Calculated properties

Rb2KZnCl5 (#140) was studied in HSE06, where its calculated least direct gap equals 5.78 eV and its calculated band gap with spin-orbit coupling equals 5.72 eV.
Hf3Te4 (#12) was studied in r2SCAN+rVV10, where its states at the Fermi level equals 0.41 per eV per atom.
PdAg2F (#187) was studied in r2SCAN, where its field gradient Vzz (Ag) equals -5.48 ×10²¹ V/m², its field gradient's asymmetry (Ag) equals 0.00, its field gradient Vzz (F) equals 7.69 ×10²¹ V/m² and its field gradient's asymmetry (F) equals 0.00.
Within r2SCAN+rVV10, Y8GeTe3S3 (#166) is found to have a mean interband ε2 from 800 to 2500 nm of 18.